formula, symmetry, case, theory, remark, result
SiS2-type beryllium diiodide, -, at 300 K, r²SCAN+rVV10, -, κph ∥ a 0.52 W/(m K); lattice thermal conductivity κl in the b direction 0.52 W/(m K); κph ∥ c 3.4 W/(m K)
In2S3 (diindium trisulfide), R-3, at 300 K, r2SCAN, -, phonon frequency below which 50% of the heat is carried 34 cm^-1; phonon frequency below which 90% of the heat is carried 96 cm^-1
SrNi2O4, P21/m, at 600 K, r²SCAN+U, -, phonon thermal conductivity (κph) 2.8 W/(m K); κ_lat without phonon-isotope scattering 2.8 W/(m K); lattice contribution to the thermal conductivity with 100 nm grains 2.5 W/(m K); lattice heat diffusivity 0.88 mm²/s; CV 3.21 MJ/(m³ K); heat-capacity-weighted relative anharmonic linewidth (% of phonon frequency) 4.1
CuMg2GaSe4, I-42m, -, r²SCAN + spin-orbit coupling, -, 900 K thermoelectric power (TEP) without doping -692 μV/K
Ac3O4I, P4/mmm, -, r2SCAN, -, max. phonon frequency 563 cm^-1; highest zone-center longitudinal optical phonon frequency 503 cm^-1; mean phonon frequency 221 cm^-1; equivalent Debye temperature for the first phonon frequency moment 423 K; widest phononic band gap 24 cm^-1; zero-point energy 41.0 meV/atom
Sr4OF6, P42/nmc, electrons as charge carriers, HSE06 + spin-orbit coupling, -, Seebeck coefficient α for a doping density of 1e+18/cm³ at 600 K -506 μV/K; Seebeck coefficient α for a doping density of 1e+19/cm³ at 600 K -310 μV/K; Seebeck coefficient α for a doping density of 1e+20/cm³ at 600 K -134 μV/K
Ca5Ge3H, I4/mcm, -, r2SCAN, -, Ca-projected mean phonon frequency 155 cm^-1; Ge-projected mean phonon frequency 125 cm^-1; H-projected mean phonon frequency 843 cm^-1
CaZnGeO4, Cmcm, at 300 K, r2SCAN, -, median phonon mean free path for heat conduction 37 nm; median phonon group velocity (heat-carrying modes) 3.3 km s⁻¹; median lifetime of heat-carrying phonons 9.8 ps
K2C2O4·H2O, C2/c, electrons, r²SCAN + spin-orbit coupling, "The electrons are so heavy that they may hop rather than move in bands, which the calculation assumes", Seebeck coefficient α for a doping density of 1e+18/cm³ at 600 K -775 μV/K; Seebeck coefficient α for a doping density of 1e+19/cm³ at 600 K -577 μV/K; Seebeck coefficient α for a doping density of 1e+20/cm³ at 600 K -378 μV/K; Seebeck coefficient α for a doping density of 1e+21/cm³ at 600 K -174 μV/K
double perovskite Sr2CoTeO6, -, -, r²SCAN+U and HSE06, -, static k value 14.7
AgRhSe2, R-3m, -, HSE06 + spin-orbit coupling, -, a-axis electrical conductivity per relaxation time σ/τ of the undoped material at 600 K 0.0096 ×10¹⁸ per Ω m s; a-axis electrical conductivity per relaxation time σ/τ of the undoped material at 900 K 0.18 ×10¹⁸ per Ω m s; ratio of c-axis electrical conductivity to relaxation time at 600 K without doping 0.011 ×10¹⁸ per Ω m s; ratio of c-axis electrical conductivity to relaxation time at 900 K without doping 0.19 ×10¹⁸ per Ω m s
BaMn(PO4)2, P-3, at 300 K, r²SCAN+U, -, phonon thermal conductivity (κph) 4.3 W/(m K); κ_lat without phonon-isotope scattering 4.3 W/(m K); lattice contribution to the thermal conductivity with 100 nm grains 3.3 W/(m K); lattice heat diffusivity 2.0 mm²/s; CV 2.16 MJ/(m³ K); heat-capacity-weighted relative anharmonic linewidth (% of phonon frequency) 1.9
BeO, F-43m, electrons, HSE06 + spin-orbit coupling, -, Seebeck coefficient α for a doping density of 1e+18/cm³ at 600 K -582 μV/K; Seebeck coefficient α for a doping density of 1e+19/cm³ at 600 K -385 μV/K; Seebeck coefficient α for a doping density of 1e+20/cm³ at 600 K -196 μV/K; Seebeck coefficient α for a doping density of 1e+21/cm³ at 600 K -59 μV/K
TlV3O8, P21/m, -, r2SCAN, -, max. phonon frequency 1058 cm^-1; highest zone-center longitudinal optical phonon frequency 1058 cm^-1; mean phonon frequency 390 cm^-1; equivalent Debye temperature for the first phonon frequency moment 748 K; widest phononic band gap 159 cm^-1; zero-point energy 72.5 meV/atom
3R-WSe2, R3m, -, r²SCAN and r²SCAN+rVV10, -, highest linear electro-optical (Pockels) coefficient 1.23 pm/V; (n³r)_max 26.7 pm/V; highest n³r normalized by the relative permittivity in the field direction 3.07 pm/V
CaZnO2, P3121, holes in the valence band, HSE06 + spin-orbit coupling, "The holes are so heavy that they may hop rather than move in bands, which the calculation assumes", Seebeck coefficient α for a doping density of 1e+18/cm³ at 300 K 796 μV/K; Seebeck coefficient α for a doping density of 1e+19/cm³ at 300 K 598 μV/K; Seebeck coefficient α for a doping density of 1e+20/cm³ at 300 K 401 μV/K; Seebeck coefficient α for a doping density of 1e+21/cm³ at 300 K 212 μV/K
TlYCdCl6, P-31c, -, r²SCAN+rVV10, has imaginary modes; without LO-TO splitting, ω_max(Γ) 292 cm^-1
Al4GeS7, Pmn21, electrons, r²SCAN + spin-orbit coupling, -, Seebeck coefficient α for a doping density of 1e+18/cm³ at 300 K -566 μV/K; Seebeck coefficient α for a doping density of 1e+19/cm³ at 300 K -370 μV/K; Seebeck coefficient α for a doping density of 1e+20/cm³ at 300 K -193 μV/K; Seebeck coefficient α for a doping density of 1e+21/cm³ at 300 K -75 μV/K
Ni2MnSnO6, R3, at 300 K, r²SCAN+U, -, cubic force at classical thermal amplitudes (% of harmonic) 14; percentage contribution of four-phonon processes to the scattering of heat-carrying phonons 2; off-diagonal contribution to lattice thermal conductivity in percent 1
ordered Cd0.5Zn0.5O, P-4m2, electrons as charge carriers, HSE06 + spin-orbit coupling, -, Seebeck coefficient α for a doping density of 1e+18/cm³ at 600 K -377 μV/K; Seebeck coefficient α for a doping density of 1e+19/cm³ at 600 K -190 μV/K; Seebeck coefficient α for a doping density of 1e+20/cm³ at 600 K -62 μV/K
hexagonal Ga2S3, P61, -, r2SCAN, -, average on-site force constant of Ga 183 N/m; average on-site force constant of S 154 N/m
Al6C3N2, R-3m, -, r²SCAN + spin-orbit coupling, "The undoped crystal's own electrons and holes change the coefficient by 10 μV/K or more up to 10²⁰ per cm³ at 300 K, up to 10²¹ at 600 K and up to 10²¹ at 900 K, and the second set's often at heavier doping and lower temperature too. Those values, of which some even have their sign reversed, hang on the gap, and on giving electrons and holes the same relaxation time. r2SCAN can close a real gap. HSE06 gives these bands a gap of 0.40 eV", intrinsic Seebeck coefficient along the a axis at 300 K -91 μV/K; intrinsic Seebeck coefficient along the a axis at 600 K -80 μV/K; intrinsic Seebeck coefficient along the a axis at 900 K -74 μV/K; Seebeck coefficient Sc of the undoped material at 300 K -137 μV/K; Seebeck coefficient Sc of the undoped material at 600 K -139 μV/K; Seebeck coefficient Sc of the undoped material at 900 K -135 μV/K
Ba5Si8O21, C2/c, -, r2SCAN, has imaginary modes, optical permittivity ε_opt 2.66; refractive index n 1.63; optical birefringence 0.023; below-bandgap Fresnel reflectance 0.057; electronic part of the polarisability (αel) 45.4 Å³ per formula unit; highest polar longitudinal optical phonon frequency 1201 cm^-1
Sr6AlRu2O12, C2/m, -, r2SCAN, -, mean phonon frequency 300 cm^-1; equivalent Debye temperature for the first phonon frequency moment 575 K; widest phononic band gap 50 cm^-1; zero-point energy 55.8 meV/atom; gravimetric heat capacity at constant volume (298 K) 0.454 J/g·K